Calculated properties

| Formula | Space group | Case | Theory | Result |
|---|---|---|---|---|
| VMnSi<sub>4</sub> | P6<sub>4</sub>22 | H interstitial (H<sub>i</sub>) | r2SCAN meta-GGA | E<sub>b</sub> of one added H atom -1.75 eV; volume change on inserting one H atom 4.4 Å³; change in total cell magnetisation on addition of one hydrogen atom 1 Bohr magnetons |
| FeTaW<sub>6</sub>Se<sub>16</sub> | Amm2 | - | r²SCAN+rVV10 | modulus of elasticity in shear 33 GPa; Young modulus 80 GPa |
| ZnInSnN<sub>3</sub> | Pnnm | - | r2SCAN meta-GGA | calculated bandgap energy 0.2 eV |
| Sc<sub>2</sub>Hf<sub>5</sub>TiN<sub>8</sub> | P4/mmm | - | DFT-LDA | average volume per atom 11 Å^3/atom |